The (010) face of CuZn3Ga (Cmcm) (film 17.2 angstroms in thickness) was studied in DFT-r2SCAN, where its average nearest-neighbor distance ⟨dNN⟩ equals 2.513 Å, its slab thickness d between the centres of the outermost atoms equals 15.56 Å and its shortest nearest-neighbor distance equals 2.451 Å.
Within DFT-HSE06, the (101) face of MgZrN2 (I4_1/amd) (film 8.0 angstroms in thickness) is found to have a surface energy σ of 1.6 J/m².
BaO2 (Pnma) was studied in DD-RSH-CAM, where its calculated bandgap energy equals 6.3 eV.
In incorporated on the Ta sublattice (InTa) in wolframite-type scandium orthotantalate (1-in-8 replacement) was studied in GW (G0W0@HSE06), where its calculated maximum gap around the Fermi energy equals 3.682 eV and its calculated E_LUMO − E_HOMO equals 2.540 eV.
The (001) face of LaRhGe2 (Cmcm) (film 8.7 angstroms in thickness) was studied in vdW-DF2, where its work function equals 3.8 eV.
The (001) surface of WPt2 (Cmcm) (6.8 Å film) was studied in WC, where its calculated bandgap energy equals 0.0 eV.
Ta substituting for Ge in pyrite-type GeN2 (Pa-3) (1 in 8) was studied in DFT-PBEsol, where its total spin moment ms of the cell equals 1 μ_B and its maximum atom-resolved spin moment equals 0.426 μ_B.
Within DFT-r2SCAN, the (100) face of YMoN3 (Ama2) (film 11.2 angstroms in thickness) is found to have a valence band maximum below the vacuum level of 4.6 eV.
Within PET-OMat-S (machine-learned potential), a neutral Al antisite on the Fe site (AlFe) in NaFeAlH6 (P312) (relative to the pure elements, supercell of 72 atoms) is found to have a defect formation enthalpy ΔHf of 0.8 eV.
PtAgCu2 (R-3m) was studied in DFT-r2SCAN, where its density of states within about 0.4 eV of the Fermi energy equals 0.345 states/eV per atom.
Within HSEsol, Cd5ZnTe6 (R3) is found to have a calculated maximum gap around the Fermi energy of 1.478 eV and a calculated E_LUMO − E_HOMO of 1.478 eV.
Within HSEsol, a two-dimensional structure of VSnPtSe6 (Cm) (thickness of 2 layers) (remark: doubtful: this k-mesh is coarse for a metal) is found to have a work function of 6.0 eV.